Simulation summary

Task: estimate the r2SCAN meta-GGA result for Pt$_{8}$SrY$_{3}$ [P3m1].
Answer: Sr-site V$_{zz}$ 0.06 ×10²¹ V/m², Sr-site field-gradient asymmetry parameter 0.00, Sr quadrupolar coupling constant C$_{Q}$ (absolute value) 0.458 MHz and highest nuclear quadrupole resonance frequency of strontium 0.076 MHz

Task: estimate the r2SCAN meta-GGA result for Cs3RbZn2Ge2 [Pm].
Answer: Rb-site V$_{zz}$ -1.03 ×10²¹ V/m², Rb-site field-gradient asymmetry parameter 0.76, Rb quadrupolar coupling constant C$_{Q}$ (absolute value) 3.33 MHz, highest nuclear quadrupole resonance frequency of rubidium 1.82 MHz, Zn-site V$_{zz}$ -14.0 ×10²¹ V/m² and Zn-site field-gradient asymmetry parameter 0.32

Q: What does r2SCAN meta-GGA give for CaBi4O9 [P2/c]?
A: The Ca-site V$_{zz}$ is -2.14 ×10²¹ V/m², the Ca-site field-gradient asymmetry parameter is 0.03, the Ca quadrupolar coupling constant C$_{Q}$ (absolute value) is 2.11 MHz and the highest nuclear quadrupole resonance frequency of calcium is 0.452 MHz.

Q: What does r2SCAN meta-GGA give for Ba4Ag2Au5 [P2/m]?
A: The Ag-site V$_{zz}$ is 9.80 ×10²¹ V/m² and the Ag-site field-gradient asymmetry parameter is 0.12.

Task: estimate the r²SCAN+rVV10 result for RbKGeI4 [I4mm].
Answer: Rb-site V$_{zz}$ -1.03 ×10²¹ V/m², Rb-site field-gradient asymmetry parameter 0.00, Rb quadrupolar coupling constant C$_{Q}$ (absolute value) 3.31 MHz, highest nuclear quadrupole resonance frequency of rubidium 1.66 MHz, K-site V$_{zz}$ -0.67 ×10²¹ V/m² and K-site field-gradient asymmetry parameter 0.00

Q: What does r2SCAN meta-GGA give for Cu$_{5}$NbNi$_{6}$ [P2/m]?
A: The Nb-site V$_{zz}$ is 1.17 ×10²¹ V/m², the Nb-site field-gradient asymmetry parameter is 0.92, the Nb quadrupolar coupling constant C$_{Q}$ (absolute value) is 9.06 MHz and the highest nuclear quadrupole resonance frequency of niobium is 1.40 MHz.

Q: What does r2SCAN meta-GGA give for Ba$_{2}$In$_{2}$O$_{10}$SSi$_{3}$ [Pca2$_{1}$]?
A: The S-site V$_{zz}$ is -8.60 ×10²¹ V/m², the S-site field-gradient asymmetry parameter is 0.80, the S quadrupolar coupling constant C$_{Q}$ (absolute value) is 14.4 MHz and the highest nuclear quadrupole resonance frequency of sulfur is 7.95 MHz.

Task: estimate the r2SCAN meta-GGA result for hexagonal Laves phase Al$_{2}$Zr.
Answer: Zr-site V$_{zz}$ -1.26 ×10²¹ V/m², Zr-site field-gradient asymmetry parameter 0.00, Zr quadrupolar coupling constant C$_{Q}$ (absolute value) 5.35 MHz and highest nuclear quadrupole resonance frequency of zirconium 1.60 MHz

Q: What does r²SCAN+rVV10 give for MnRbSe$_{3}$Y [Cmcm]?
A: The Mn-site V$_{zz}$ is -3.23 ×10²¹ V/m², the Mn-site field-gradient asymmetry parameter is 0.06, the Mn quadrupolar coupling constant C$_{Q}$ (absolute value) is 25.8 MHz and the highest nuclear quadrupole resonance frequency of manganese is 7.73 MHz.

Q: What does r2SCAN meta-GGA give for AmGd$_{6}$O$_{12}$ [R-3]?
A: The Gd-site V$_{zz}$ is -21.3 ×10²¹ V/m², the Gd-site field-gradient asymmetry parameter is 0.42, the Gd quadrupolar coupling constant C$_{Q}$ (absolute value) is 654 MHz and the highest nuclear quadrupole resonance frequency of gadolinium is 336 MHz.

Task: estimate the r2SCAN meta-GGA result for Au$_{2}$Ca [P6/mmm].
Answer: Ca-site V$_{zz}$ 0.17 ×10²¹ V/m², Ca-site field-gradient asymmetry parameter 0.00, Ca quadrupolar coupling constant C$_{Q}$ (absolute value) 0.163 MHz and highest nuclear quadrupole resonance frequency of calcium 0.035 MHz

Q: What does r²SCAN+rVV10 give for C5H11NO2 [Pnma]?
A: The N-site V$_{zz}$ is 0.059 ×10²¹ V/m², the N-site field-gradient asymmetry parameter is 0.06, the N quadrupolar coupling constant C$_{Q}$ (absolute value) is 0.029 MHz and the highest nuclear quadrupole resonance frequency of nitrogen is 0.022 MHz.

Q: What does r²SCAN+rVV10 give for Se$_{3}$Ta [Pmmn]?
A: The Ta-site V$_{zz}$ is 5.98 ×10²¹ V/m², the Ta-site field-gradient asymmetry parameter is 0.60, the Ta quadrupolar coupling constant C$_{Q}$ (absolute value) is 458 MHz and the highest nuclear quadrupole resonance frequency of tantalum is 94.5 MHz.

Task: estimate the r²SCAN+rVV10 result for Cl$_{3}$Cs$_{2}$Na [Cmcm].
Answer: Na-site V$_{zz}$ 0.25 ×10²¹ V/m², Na-site field-gradient asymmetry parameter 0.40, Na quadrupolar coupling constant C$_{Q}$ (absolute value) 0.624 MHz and highest nuclear quadrupole resonance frequency of sodium 0.320 MHz

Q: What does r2SCAN meta-GGA give for MoNb$_{2}$Ti$_{3}$ [P2$_{1}$/m]?
A: The Mo-site V$_{zz}$ is -2.61 ×10²¹ V/m², the Mo-site field-gradient asymmetry parameter is 0.90, the Mo quadrupolar coupling constant C$_{Q}$ (absolute value) is 1.39 MHz and the highest nuclear quadrupole resonance frequency of molybdenum is 0.374 MHz.

Q: What does r²SCAN+rVV10 give for SSeTeZr [P2$_{1}$/m]?
A: The Se-site V$_{zz}$ is 32.4 ×10²¹ V/m², the Se-site field-gradient asymmetry parameter is 0.02, the S-site V$_{zz}$ is 1.57 ×10²¹ V/m², the S-site field-gradient asymmetry parameter is 0.99, the S quadrupolar coupling constant C$_{Q}$ (absolute value) is 2.63 MHz and the highest nuclear quadrupole resonance frequency of sulfur is 1.52 MHz.

Task: estimate the r2SCAN meta-GGA result for FeSc$_{5}$Zn$_{4}$ [P4/mmm].
Answer: Fe-site V$_{zz}$ 1.10 ×10²¹ V/m² and Fe-site field-gradient asymmetry parameter 0.00

Q: What does r²SCAN+U give for SrNi3(CO3)4 [R32]?
A: The Sr-site V$_{zz}$ is -5.32 ×10²¹ V/m², the Sr-site field-gradient asymmetry parameter is 0.00, the Sr quadrupolar coupling constant C$_{Q}$ (absolute value) is 39.2 MHz, the highest nuclear quadrupole resonance frequency of strontium is 6.54 MHz, the Ni-site V$_{zz}$ is 1.09 ×10²¹ V/m² and the Ni-site field-gradient asymmetry parameter is 0.04.

Q: What does r2SCAN meta-GGA give for Ca$_{4}$MgN$_{8}$Ta$_{3}$ [R-3m]?
A: The Mg-site V$_{zz}$ is 0.15 ×10²¹ V/m², the Mg-site field-gradient asymmetry parameter is 0.00, the Mg quadrupolar coupling constant C$_{Q}$ (absolute value) is 0.744 MHz, the highest nuclear quadrupole resonance frequency of magnesium is 0.223 MHz, the Ta-site V$_{zz}$ is 14.9 ×10²¹ V/m² and the Ta-site field-gradient asymmetry parameter is 0.07.

Task: estimate the r²SCAN+rVV10 result for Ni2RhTe6 [P-31m].
Answer: Ni-site V$_{zz}$ 1.27 ×10²¹ V/m², Ni-site field-gradient asymmetry parameter 0.00, Ni quadrupolar coupling constant C$_{Q}$ (absolute value) 4.96 MHz, highest nuclear quadrupole resonance frequency of nickel 2.48 MHz, Rh-site V$_{zz}$ 2.56 ×10²¹ V/m² and Rh-site field-gradient asymmetry parameter 0.00

Task: estimate the r2SCAN meta-GGA result for Rb3RuO5 [P3121].
Answer: Ru-site V$_{zz}$ -24.2 ×10²¹ V/m², Ru-site field-gradient asymmetry parameter 0.84, Ru quadrupolar coupling constant C$_{Q}$ (absolute value) 269 MHz and highest nuclear quadrupole resonance frequency of ruthenium 73.0 MHz

Q: What does r2SCAN meta-GGA give for In$_{2}$Ti$_{3}$V [P-3m1]?
A: The V-site V$_{zz}$ is -0.33 ×10²¹ V/m², the V-site field-gradient asymmetry parameter is 0.00, the V quadrupolar coupling constant C$_{Q}$ (absolute value) is 0.415 MHz, the highest nuclear quadrupole resonance frequency of vanadium is 0.089 MHz, the In-site V$_{zz}$ is 1.38 ×10²¹ V/m² and the In-site field-gradient asymmetry parameter is 0.00.

Task: estimate the r²SCAN+rVV10 result for AsCl$_{6}$KSr [P312].
Answer: Cl-site V$_{zz}$ 13.2 ×10²¹ V/m², Cl-site field-gradient asymmetry parameter 0.27, Cl quadrupolar coupling constant C$_{Q}$ (absolute value) 26.1 MHz and highest nuclear quadrupole resonance frequency of chlorine 13.2 MHz

Task: estimate the r2SCAN meta-GGA result for Ba$_{5}$MgSr$_{2}$ [Pmc2$_{1}$].
Answer: Mg-site V$_{zz}$ 0.16 ×10²¹ V/m², Mg-site field-gradient asymmetry parameter 0.04, Mg quadrupolar coupling constant C$_{Q}$ (absolute value) 0.748 MHz and highest nuclear quadrupole resonance frequency of magnesium 0.224 MHz